First-principles data

At the DD-r²SCAN level, a technetium-for-gallium substitution in monoclinic ZnGaInO4 (P2/m) (cation-ordered structure, total magnetic moment 3 μB for q = +1 and 4 μB for q = 0) (remark: such values missed their lab check) shows a lattice relaxation energy in charge state +1, starting from the relaxed structure of charge state 0 of 1.44 eV, a SHR in charge state +1, from the geometry of charge state 0 of 35, a 1D effective phonon energy ħΩ, charge +1, +1/0 CCD of 38 meV, a lattice relaxation energy in charge state 0, starting from the relaxed structure of charge state +1 of 1.41 eV, a SHR in charge state 0, from the geometry of charge state +1 of 40 and a 1D effective phonon energy ħΩ, charge 0, +1/0 CCD of 32 meV.